Compound & Space group & Method & Remark & CBM effective mass [mₑ] \\
\hline
Cd$_{2}$MgPbSSe$_{2}$Te & P1 & r2SCAN+rVV10 & - & 0.31 \\
chalcopyrite GeN$_{2}$Zn & - & PBEsol & - & 0.17 \\
Sc2AlN3 & C2/m & r2SCAN & - & 0.34 \\
Cl$_{6}$GeSr & Fm$\bar{3}$m & PBEsol & - & 0.46 \\
Cs$_{4}$GeS$_{6}$Si & Cm & optB88-vdW & doubtful & 1.05 \\
Ga$_{2}$MgN$_{4}$Pb & I$\bar{4}$2m & TASK & - & 0.17 \\
Cs2AuCl & Fm-3m & r2SCAN & - & 0.44 \\
BiInTe$_{2}$ & R3m & mTASK & doubtful & 0.26 \\
RbScSe2 & P-3m1 & LDA & - & 0.71 \\
BaBrKSe & P4/mmm & r2SCAN & - & 0.47 \\
BaMgSe$_{2}$ & Pmmn & r2SCAN & - & 0.49 \\
AsIr$_{2}$SbSe$_{2}$ & P2$_{1}$ & PBEsol & doubtful & 0.70 \\
Ag$_{2}$CaCl$_{6}$Ge & R3 & vdW-DF3-opt2 & - & 1.20 \\
N$_{2}$Sb$_{2}$SeTe & P$\bar{1}$ & BEEF-vdW & doubtful: it relaxed to a cell whose proportions differ from the given one's by over 8% & 1.22 \\
I$_{5}$In$_{2}$Rb$_{3}$ & C2/m & r2SCAN & - & 0.66 \\
CaLiN & P4$_{2}$/mmc & r2SCAN & - & 0.30 \\
Ga$_{2}$O$_{11}$Si$_{3}$Sn & P1 & MS1 & - & 0.60 \\
Ga$_{2}$InN$_{6}$Y$_{3}$ & C2/m & r2SCAN & - & 0.12 \\
AgAsO$_{3}$ & C2/m & r2SCAN-L & - & 0.26 \\
AuAlO2 & Pna21 & optPBE-vdW & - & 0.94 \\
Cu$_{3}$S$_{2}$Te$_{2}$V & Cmm2 & r2SCAN & - & 1.42 \\
K2MgSiTe4 & I-4 & WC & - & 0.76 \\
MgSeSrTe & R3m & PBEsol & doubtful & 0.17 \\
AsSbSiZn & Cc & r2SCAN & doubtful & 0.17 \\
BrClHfS$_{2}$ & P1 & rVV10 & doubtful & 2.80 \\
β-CsH$_{3}$Si & - & r2SCAN & - & 0.71 \\
AsIMgZn & R$\bar{3}$m & rVV10 & - & 0.27 \\
AlGa$_{5}$P$_{4}$Sb$_{2}$ & Pmm2 & r2SCAN & doubtful & 0.17 \\
Pb$_{2}$SSe$_{3}$Zn$_{2}$ & Pm & r2SCAN & doubtful: it relaxed to a cell whose proportions differ from the given one's by over 8% & 0.29 \\
CdO$_{3}$Zr & Pnma & optB88-vdW & - & 0.36 \\
NaSrAs & F-43m & r2SCAN & - & 0.20 \\
CaAg2Se2 & I4/mmm & r2SCAN & - & 0.13 \\